crystal, symmetry, case, method, refractive index at 589 nm including excitonic effects, observed
beta-Si3N4, -, +3.38% shear deformation between [0001] and [11-20], HSE06+BSE, 2.146, "unstrained Si3N4 (β, P63/m): refractive index 2.05 (at 589 nm, in the basal plane)"
GaN, -, uniaxial strain ∥ [1-100]: +1.2%, HSE06+BSE, 2.472, "unstrained GaN (wurtzite, P63mc): refractive index 2.4 (at 555 nm, 300 K)"
6H-SiC, P63mc, biaxially strained by +1% in the (10-10) plane, HSE06+BSE, 2.671, "unstrained SiC (α, 6H, P63mc): refractive index 2.67"
CaAl2S4, I422, -, G0W0+BSE, 2.224, -
AlN, Fm-3m, -, HSE06+BSE, 2.383, "AlN (P63mc): refractive index 2.11 (at 1550 nm, 300 K)"
SrCaAl2Si2O8F2, C2, -, G0W0+BSE, 1.700, -
InGaAl2N4, Cm, -, HSE06+BSE, 2.405, -
MgAl2Se4, P-42m, -, HSE06+BSE, 2.534, -
K2NiF4-type Ba2ZrO4, -, uniaxial strain ∥ [100]: +2%, HSE06+BSE, 2.172, -
Mg3ZnSe4, Amm2, +2% biaxial (010) strain at constant perpendicular cell length, HSE06+BSE, 2.504, -
Ir3RhP4S4, R3, -, HSE06+BSE, 4.114, -
SrCa3SiGeO8, C2, -, HSE06+BSE, 1.840, -
cubic AlP, -, biaxially strained by -1.5% in the (111) plane, HSE06+BSE, 3.130, "unstrained AlP (zincblende, F-43m): refractive index 3 (at 500 nm)"
CaTlSeCl, R3m, on the lattice of CaTlSeBr, HSE06+BSE, 2.526, -
RbK2I3, P-3m1, -, G0W0+BSE, 1.732, -
Sr2ZnTe2F2, P-4m2, -, G0W0+BSE, 2.458, -
GaAl6BN8, P-4m2, biaxially strained by -1% in the (001) plane, HSE06+BSE, 2.236, -
LaLuO3, P63/mmc, -, HSE06+BSE, 2.069, -
Ba2GeSiN4, I-4, -, HSE06+BSE, 2.518, -
Ca2SSe, P4/mmm, -, HSE06+BSE, 2.525, -
BN, F-43m, uniaxial strain ∥ [111]: +1.2%, HSE06+BSE, 2.243, "unstrained BN (cubic, F-43m): refractive index 2.12"
Be6S5O, P31m, -, HSE06+BSE, 2.434, -
Ba2SrCaO4, P2/m, -, HSE06+BSE, 2.096, -
BaAlGaSe4, Ama2, -, HSE06+BSE, 2.526, -